DFT results

MACE-MPA-0 (machine-learned potential) predicts that the (10-10) surface of Li2IrSi3 in P63/mmc (12.9 Å film) has an E_surf of 0.7 J/m^2.

DFT (PBEsol) predicts that the (0 1 0) surface of SrZn2F6 in C2/m (4.0 Å film) has an E_surf of 0.4 J/m^2.

PET-OMAD-S (machine-learned potential) predicts that the (1 0 0) surface of CdSnO2 in P21/m (11.9 Å film) has an E_surf of 0.6 J/m^2.

hybrid DFT (HSE06) predicts that the (1 1 0) surface of strontium mononitride in C2/m (9.0 Å film) (remark: doubtful: it includes the strain energy of another functional's geometry) has an E_surf of 0.7 J/m^2.

BEEF-vdW gives the (1 0 0) surface of BaZn2Si2 in I4/mmm (8.9 Å film) an E_surf of 0.8 J/m^2.

DFT (r2SCAN) gives the (101) surface of Sr4IrAu in P4/mmm (12.7 Å film) an E_surf of 0.5 J/m^2.

WC gives the (1 1 0) surface of AuCu2 in I4/mmm (6.5 Å film) (remark: doubtful: it includes the strain energy of another functional's geometry) an E_surf of 1.6 J/m^2.

DFT-LDA gives the (10-10) surface of MoVC2 in P-3m1 (12.4 Å film) an E_surf of 2.4 J/m^2.